Calculated properties

Calculations on C incorporated on the N sublattice paired with Si incorporated on the B sublattice in h-boron nitride (at the measured lattice, charge +1, spin 1/2, about Cs symmetry) with PBEsol on HSE06 geometries yield a net spin on all the B atoms of 0.10 electrons, a net spin on all the C atoms of 0.56 electrons, a net spin on all the N atoms of 0.32 electrons and a net spin on all the Si atoms of 0.02 electrons.
Calculations on a B substitutional paired with a C interstitial in cubic diamond (carbon) (charge 0, spin 1/2, about Cs symmetry) with DD-PBE0 on HSE06 geometries yield a net spin on all the B atoms of 0.01 electrons and a net spin on all the C atoms of 0.99 electrons.
Calculations on B on Si's site next to F on O's site in Si2N2O in Cmc21 (charge -1, spin 1/2, about C1 symmetry) with DD-PBE0 on HSE06 geometries (remark: this charge is never the stable one) yield a net spin on all the B atoms of 0.02 electrons, a net spin on all the F atoms of 0.12 electrons, a net spin on all the N atoms of 0.22 electrons, a net spin on all the O atoms of 0.04 electrons and a net spin on all the Si atoms of 0.60 electrons.
Calculations on B on Mg's site next to Sc on Mg's site in MgO in Fm-3m (charge +1, spin 1/2, about Cs symmetry) with PBEsol on HSE06 geometries yield a net spin on all the B atoms of 0.56 electrons, a net spin on all the Mg atoms of 0.12 electrons, a net spin on all the O atoms of 0.32 electrons and a net spin on all the Sc atoms of 0.00 electrons.
Calculations on B incorporated on the Si sublattice paired with Si on the N site in beta-silicon nitride (charge +1, spin 1/2, on the N site with 3 Si at a mean 1.73 Å, about C1 symmetry) with r2SCAN on HSE06 geometries yield a net spin on all the B atoms of 0.14 electrons, a net spin on all the N atoms of 0.41 electrons and a net spin on all the Si atoms of 0.45 electrons.
Calculations on B incorporated on the C sublattice paired with P incorporated on the Si sublattice in 4H-silicon carbide in P6₃mc, No. 186 (4H polytype, charge +1, spin 1/2, on the quasi-cubic site of C and the quasi-cubic site of Si, about C1 symmetry) with HSE06 yield a net spin on all the B atoms of 0.31 electrons, a net spin on all the C atoms of 0.51 electrons, a net spin on all the P atoms of 0.01 electrons and a net spin on all the Si atoms of 0.17 electrons.